Calculated properties

clean (100) surface of TiN, reaction NiCp2 → C10H9Ni* + H* (by C-H scission, with the H going to the surface's N; NiCp2 = bis(cyclopentadienyl)nickel), cell footprint 1.16 nm²; r²SCAN+rVV10; Bader charge of the reacting Ti atom at the transition state 1.88 e; Bader charge of the reacting N atom at the transition state -1.72 e; Bader charge of the reacting C atom at the transition state -0.52 e; Bader charge of the reacting H atom at the transition state 0.29 e